Computed values

PBEsol+SOC run on monoclinic MgCuF4 (P2_1/c) finished: calculated electronic band gap = 0.43 eV
HISS run on rhombohedral ordered Cd0.2Zn0.8S0.6Te0.4 (R3m), -0.75% biaxial strain in the (11-20) plane finished: calculated electronic band gap = 1.68 eV
evGW0@r²SCAN run on KNaZnTe2 (I-4m2) finished: calculated electronic band gap = 2.21 eV
DD-RSH-CAM run on tetragonal ordered ZnSn0.5Si0.5N2 (I-4), +2% biaxial strain in the (001) plane finished: calculated electronic band gap = 3.13 eV